{"compound": "nantokite (CuCl)", "method": "PBE0", "isotropic shear modulus [GPa]": 11.2, "isotropic Young's modulus [GPa]": 31.2, "isotropic Poisson's ratio": 0.389, "elastic constant C11 [GPa]": 54.9, "elastic constant C12 [GPa]": 42.7, "elastic constant C13 [GPa]": 42.7, "experiment": "shear modulus = 8.78 GPa (zincblende, Hill average from single-crystal stiffnesses, ultrasonic pulse), Young's modulus = 24.8 GPa, Poisson's ratio = 0.396 (zincblende, Hill average from single-crystal stiffnesses, ultrasonic pulse), C11 = 45.4 GPa (sphalerite), C12 = 36.3 GPa (cubic, single crystal, 298 K)"}
{"compound": "rock-salt NaI", "method": "r2SCAN+D4", "isotropic shear modulus [GPa]": 10.5, "isotropic Young's modulus [GPa]": 26.4, "isotropic Poisson's ratio": 0.254, "elastic constant C11 [GPa]": 37.8, "elastic constant C12 [GPa]": 8.0, "elastic constant C13 [GPa]": 8.0, "experiment": "shear modulus = 8.4 GPa, Young's modulus = 22 GPa, Poisson's ratio = 0.27 (polycrystal, 298 K), C11 = 29.31 GPa (single crystal, 293 K, ultrasonic), C12 = 9 GPa (cubic, single crystal, 298 K)"}
{"compound": "Nb2CAs MAX phase", "method": "rev-vdW-DF2", "isotropic shear modulus [GPa]": 125, "isotropic Young's modulus [GPa]": 313, "isotropic Poisson's ratio": 0.254, "elastic constant C11 [GPa]": 340, "elastic constant C12 [GPa]": 115, "elastic constant C13 [GPa]": 165}
{"compound": "diamond-cubic Ge", "space_group": "Fd-3m", "method": "DFT-PBEsol", "isotropic shear modulus [GPa]": 48.5, "isotropic Young's modulus [GPa]": 117, "isotropic Poisson's ratio": 0.210, "elastic constant C11 [GPa]": 115, "elastic constant C12 [GPa]": 43.9, "elastic constant C13 [GPa]": 43.9, "experiment": "shear modulus = 55 GPa (polycrystal, 298 K), Young's modulus = 131.6 GPa (isotropic aggregate from single-crystal elastic data), Poisson's ratio = 0.278 (close to -s12/s11, cube-axis value), C11 = 128.9 GPa (single crystal, 298 K), C12 = 48.26 GPa (diamond, single crystal, 298 K, adiabatic)"}